Y2Co2Al in #71 was studied in r2SCAN, where its field gradient Vzz (Al) equals 2.52 ×10²¹ V/m², its field gradient's asymmetry (Al) equals 0.47, its quadrupole coupling size (Al) equals 8.94 MHz and its highest NQR line (Al) equals 2.58 MHz. Within r2SCAN, Ag3Zn2Ga in Cmcm is found to have a resistivity times mean free path along worst axis of 16.5 ×10⁻¹⁶ Ω m².